## rubidium silver thorium sulfide (Rb₂Ag₂ThS₄) (C2/m)
r2SCAN+D4 results
remark: doubtful
hole effective mass m_h* harmonically averaged over directions: 0.953 mₑ

## calcium cadmium hydride (Ca₂CdH₆) (Fm-3m)
TM results
hole effective mass m_h* harmonically averaged over directions: 0.229 mₑ

## Na₃S₂Se₂Ta (Fmm2)
DFT (PBEsol) results
hole effective mass m_h* harmonically averaged over directions: 0.704 mₑ
Hill shear modulus: 8.74 GPa
VRH-averaged elastic modulus E: 23.25 GPa
VRH Poisson's ratio: 0.330
longitudinal sound velocity v_l (polycrystalline): 2.900 km/s

## indium aluminum phosphide (InAl₂P₃) (Imm2), lattice fixed to that of InAl₂As₃
GLLB-SC results
hole effective mass m_h* harmonically averaged over directions: 0.353 mₑ

## potassium rubidium chromium hydride (KRbCrH₅) (Pmmm)
r2SCAN meta-GGA results
remark: not the ground state; doubtful
hole effective mass m_h* harmonically averaged over directions: 9.076 mₑ

## Bi₂S₂Se (R-3m)
TASK results
remark: doubtful
hole effective mass m_h* harmonically averaged over directions: 1.448 mₑ

## CsRbNa2ZrTiO6 (Amm2)
HSE06 hybrid DFT results
hole effective mass m_h* harmonically averaged over directions: 1.600 mₑ
Hill shear modulus: 22.96 GPa
VRH-averaged elastic modulus E: 60.36 GPa
maximum zone-centre vibrational frequency of the computational cell: 803.0 cm^-1
excess enthalpy over a mechanical mixture of Amm2 CsRbNa₂Ti₂O₆ and Amm2 CsRbNa₂Zr₂O₆: 6.307 meV atom⁻¹
VRH Poisson's ratio: 0.314

## ordered Mg₀.₅Cd₀.₅As₂ (F222), 1/1 superlattice
DFT (PBEsol) results
hole effective mass m_h* harmonically averaged over directions: 0.206 mₑ
Hill shear modulus: 17.65 GPa
VRH-averaged elastic modulus E: 46.58 GPa
maximum zone-centre vibrational frequency of the computational cell: 271.0 cm^-1
VRH Poisson's ratio: 0.320
longitudinal sound velocity v_l (polycrystalline): 3.652 km/s

## ordered InP₀.₅As₀.₂₅Sb₀.₂₅ (I-42m)
r2SCAN meta-GGA results
hole effective mass m_h* harmonically averaged over directions: 0.073 mₑ

## Al₃CuP₂S₂ (P-4m2)
AK13 results
hole effective mass m_h* harmonically averaged over directions: 1.352 mₑ

## Cd₃Mg₃S₂Se₄ (P3m1)
AM05 results
hole effective mass m_h* harmonically averaged over directions: 0.457 mₑ

## ordered MgS₀.₂₅Se₀.₅Te₀.₂₅ (Pmm2)
r2SCAN meta-GGA results
remark: doubtful
hole effective mass m_h* harmonically averaged over directions: 0.698 mₑ